Simulation summary

Co(AsF6)2 in P-1 / r2SCAN+U+rVV10 and HSE06 / static dielectric constant: 4
AgGaGeSe4 in No. 82 / r2SCAN and r2SCAN+rVV10 / static dielectric constant: 10
cubic perovskite RbUO3 / r2SCAN+U and HSE06 / static dielectric constant: 18
Ca2FeTeO6 in No. 2 / r2SCAN+U and HSE06 / static dielectric constant: 16
Ba2Mn2As2O in No. 12 / r2SCAN and PBEsol+U / static dielectric constant: 19
CuFeTeO6 in P42nm / r2SCAN+U and HSE06 / static dielectric constant: 17
RbTlO2 in No. 166 / r²SCAN / static dielectric constant: 13
CdGaSbTe in R3m / r2SCAN and r2SCAN+rVV10 / static dielectric constant: 14